Simulation summary

crystal; space group; system; functional; remark; result
TlNaSe2S; Cm, #8; -; PBEsol; -; mean electron mass 0.25 m_e
AuCu2; Cmcm, #63; -; r²SCAN; -; "density 13.21 g/cm³; mean distance to the nearest neighbour 2.581 Å; lattice constant a 8.235 Å; lattice constant b 4.497 Å; lattice constant c 4.400 Å; mean distance from the Au site to its 14 nearest neighbours 2.814 Å"
Bi2CaBaLi2; P-3m1, #164; -; PET-OMat-S (machine-learned potential); -; "lowest optical phonon at the zone centre (negative if imaginary) 58.32 cm⁻¹; mean lattice thermal conductivity at 300 K 2.175 W/(m K); lattice thermal conductivity across the c axis at 300 K 2.383 W/(m K); lattice thermal conductivity along the c axis at 300 K 1.760 W/(m K); mean lattice thermal conductivity at 300 K with a single isotope of each element 2.184 W/(m K)"
ZnHgMg2Se4; P3m1, #156; -; PET-OMat-S (machine-learned potential); -; volume 27.0 Å³/atom
CdZn2SeTeS; Cm; -; r²SCAN; -; energy of formation -0.71 eV/atom
SiGe; Pmma, #51; -; PBEsol on HSE06 bands+SOC; doubtful; "electron mobility at 300 K (mean over directions) 639.1 cm²/(V s); hole mobility at 300 K (mean over directions) 2565 cm²/(V s)"
CoK2F2Br2; C2/m, #12; +1% biaxial strain in the (001) plane; PBEsol; doubtful: the cell isn't fully relaxed; lowest optical phonon at the zone centre (negative if imaginary) 64.90 cm⁻¹
TiNiCuAl; F-43m; +0.5% biaxial strain in the (001) plane; r²SCAN; -; "density of states within about 0.2 eV of the Fermi level 0.483 states/eV per atom; mean Fermi velocity 3.281 10⁵ m/s; energy relative to the unstrained cell 0.364 meV/atom; mean in-plane stress, positive in tension 0.881 GPa"
Au2AgPd9; P-3m1, #164; -; PBEsol; -; volume 15.1 Å³/atom
WV4C4; I4/m, #87; -; GFN1-xTB (tight binding); -; "elastic constant C44 105.6 GPa; Poisson's ratio (Hill average) 0.256; longitudinal speed of sound in a polycrystal 6.558 km/s; transverse speed of sound in a polycrystal 3.755 km/s; elastic Debye temperature 591.0 K"
Hf2CrIn; P4/mmm; -; r²SCAN; -; energy of formation -0.05 eV/atom
InAgLi2; F-43m, #216; -; HISS; -; "density of states within about 0.2 eV of the Fermi level 0.281 states/eV per atom; mean Fermi velocity 11.99 10⁵ m/s"